[r²SCAN] La3ONSe2 (C2/m): Fröhlich α (electrons) = 2.30, binding energy of the electron polaron = 85 meV, electron polaron effective mass = 1.5 m₀, Fröhlich coupling constant α for holes = 2.92, hole polaron binding energy = 111 meV, m* (hole polaron) = 3.1 m₀